First-principles data

InO₃Rh perovskite (100) surface, 10.8 Å thick film by HISS (remark: doubtful: it includes the strain energy of another functional's geometry) => E_surf 1.83 J/m2
Au₂Nb₂Rh (110) surface (Immm), 9.3 Å thick film by r²SCAN+SOC (remark: doubtful: it includes the strain energy of another functional's geometry) => E_surf 1.76 J/m2
CoH₆KRb₂ (110) surface (Fm-3m), 8.8 Å thick film by PBEsol => E_surf 0.42 J/m2
CdHgTe₃Zn (11-20) surface (P3m1), 9.0 Å thick film by PET-OMAD-S (machine-learned potential) => E_surf 0.21 J/m2